When a bilayer of WSSe (S-W-Se from the bottom) on WSSe (Se-W-S from the bottom) with its upper layer shifted 5/12 of the cell's long diagonal from AbA AbA stacking (at -4% biaxial strain, sites lettered from the bottom, anions in capitals, AbA BcB is at 1/3) is calculated with r2SCAN+rVV10 (remark: not checked against measurements), the energy relative to AbA BcB stacking is 7.35 meV per unit cell, the distance from the top atomic plane of the lower layer to the bottom atomic plane of the upper layer is 3.207 Å and the electrostatic potential jump from the vacuum below to the vacuum above is -33.4 mV.